Simulation summary

[LAK on r2SCAN geometries] InP (F-43m) at a substitutional Sn doping level of 6.1×10²⁰ cm⁻³ (In-site dopant fraction x = 3.12%), neutral dopants in a periodic supercell, lattice constants fixed at the undoped r2SCAN+rVV10 values, without SOC (remark: not checked against measurements; its carriers are neither clearly free nor bound): dopant-induced VB edge shift (host-core reference) = -0.031 eV, spectral weight retained by the valence band edge = 100 %, tin character of the valence band edge = 0.5 %, Ev(minority spin) − Ev(majority spin) = 0.009 eV